[r2SCAN+rVV10] C10H16O10Zn (P-1): hole effective mass at 5 degrees from the crystallographic a direction = 2.9 m_0, hole effective mass along the b axis = 9.5 m_0
[r²SCAN] CrRhPd2 (P4/mmm): E_f = -0.09 eV atom⁻¹